Calculated properties

ordered CdS0.5Se0.5 [I212121], +2% equibiaxial strain in (001) by DFT (r2SCAN) => hole eff. mass (directional harmonic avg.) 0.285 m_0, energy relative to the unstrained structure 2.596 meV atom⁻¹, avg. in-plane stress (+ = tension) 0.818 GPa
Cd3Mg4S4Se3 [R3m], +1.2% equibiaxial strain in (11-20) by DFT-PBEsol (remark: doubtful: the differences between the cells may be largely numerical noise or rounding) => hole eff. mass (directional harmonic avg.) 0.434 m_0
ordered Mg0.6Zn0.4O [R-3m], at p = 4 GPa by DFT-PBE => hole eff. mass (directional harmonic avg.) 1.174 m_0
ordered Hg0.125Zn0.875Se0.125Te0.875 [Pm], under uniaxial strain of +2% in the [001] direction by DFT (r2SCAN) => hole eff. mass (directional harmonic avg.) 0.264 m_0, energy relative to the unstrained structure 3.036 meV atom⁻¹, stress along the uniaxial loading direction (positive for tension) 1.717 GPa
TaNbO5 [P2/m], -1.2% equibiaxial strain in (001) by optB88-vdW => hole eff. mass (directional harmonic avg.) 4.000 m_0
Li2SrSnS4 [I-42m], at p = 1 GPa by DFT-PBEsol => hole eff. mass (directional harmonic avg.) 0.747 m_0
HgTiO3 [Imma] by PBEsol+U (remark: doubtful) => hole eff. mass (directional harmonic avg.) 2.116 m_0
NaMgBO3 [C2/c], under uniaxial strain of +1% in the [100] direction by GLLB-SC (remark: doubtful) => hole eff. mass (directional harmonic avg.) 1.921 m_0
ordered Ge0.5Si0.5N [P3m1] by PBE+D3(BJ) => hole eff. mass (directional harmonic avg.) 0.524 m_0
NaCuO [I4/mmm], -1% biaxial strain in the (001) plane by DFT (LDA) => hole eff. mass (directional harmonic avg.) 2.946 m_0, energy relative to the unstrained structure 1.400 meV atom⁻¹, avg. in-plane stress (+ = tension) -1.630 GPa
monoclinic Ga2S3 [Cc] by DFT (r2SCAN) (remark: doubtful) => hole eff. mass (directional harmonic avg.) 0.897 m_0
silver chromite (AgCrO2) [C2/m] by DFT-PBEsol (remark: doubtful) => hole eff. mass (directional harmonic avg.) 0.936 m_0
tungsten trioxide (WO3) [Cmcm], under uniaxial strain of -3% in the [100] direction by revPBE (remark: doubtful) => hole eff. mass (directional harmonic avg.) 1.579 m_0
Pb2SnTiO6 [Pmm2] by DFT-PBE (remark: doubtful) => hole eff. mass (directional harmonic avg.) 0.694 m_0
SnC7 [P-43m], on the lattice of GeC7 by DFT (LDA) => hole eff. mass (directional harmonic avg.) 0.381 m_0
ordered Sn0.5Ge0.5Se0.5Te0.5 [R3m], +2.25% [0001]/[1-100] shear strain by DFT (r2SCAN) => hole eff. mass (directional harmonic avg.) 0.107 m_0
HfWO5 [Pmn21], at p = 4 GPa by TPSS (remark: doubtful) => hole eff. mass (directional harmonic avg.) 3.363 m_0
Sr2OSe [R-3m], at the lattice parameters of Sr2OTe by DFT-PBE => hole eff. mass (directional harmonic avg.) 0.548 m_0
CdPO3 [R3] by DFT-PBEsol (remark: doubtful) => hole eff. mass (directional harmonic avg.) 5.319 m_0
ordered PbZr0.5Ti0.5O3 [R3m], under uniaxial strain of -2% in the [0001] direction by AM05 => hole eff. mass (directional harmonic avg.) 0.577 m_0
cubic BaTiO3 [Pm-3m], +1% uniaxial strain along [110] by PW91+U => hole eff. mass (directional harmonic avg.) 1.152 m_0, energy relative to the unstrained structure 0.942 meV atom⁻¹, stress along the uniaxial loading direction (positive for tension) 2.627 GPa
Cd3Al2SnO8 [Cm] by DFT-PBEsol (remark: doubtful) => hole eff. mass (directional harmonic avg.) 4.300 m_0
PbGeF8 [C2/m] by PBE+D3(BJ) (remark: doubtful) => hole eff. mass (directional harmonic avg.) 7.468 m_0
GaLuO3 [R3c] by LDA (VWN) (remark: doubtful) => hole eff. mass (directional harmonic avg.) 4.512 m_0
Ga2AlP2As [P3m1] by DFT-PBE => hole eff. mass (directional harmonic avg.) 0.178 m_0, VRH shear modulus G 46.49 GPa, isotropic Young's modulus in the Voigt–Reuss–Hill (VRH) scheme 115.2 GPa, elastic stiffness coefficient c11 143.7 GPa, elastic stiffness coefficient c12 42.69 GPa
calcium fluoride (CaF2) [P42/mnm] by PBE+U => hole eff. mass (directional harmonic avg.) 4.755 m_0
Ba2ZrTiO6 [P4/mmm], +2% uniaxial strain along [001], other dimensions held by DFT-PBEsol (remark: doubtful) => hole eff. mass (directional harmonic avg.) 1.271 m_0
MgPbSSe [P3m1] by DFT (r2SCAN) => hole eff. mass (directional harmonic avg.) 0.606 m_0
ordered Sn0.5Si0.5O2 [I41md], +1% strain along the [001] axis, no transverse cell relaxation by PBE+D3(BJ) => hole eff. mass (directional harmonic avg.) 1.460 m_0
W2MoO9 [Cmmm], under uniaxial strain of +1.5% in the [001] direction by DFT-PBEsol (remark: doubtful: the gap is so narrow that the bands may be inverted) => hole eff. mass (directional harmonic avg.) 1.887 m_0
ordered Ge2Sn0.5Si0.5N4 [R3m], (0001) plane strained biaxially by +1%, remaining dimensions unchanged by revPBE => hole eff. mass (directional harmonic avg.) 0.757 m_0, energy relative to the unstrained structure 3.483 meV atom⁻¹, avg. in-plane stress (+ = tension) 5.125 GPa
LaScO3 [P-3m1] by WC => hole eff. mass (directional harmonic avg.) 3.388 m_0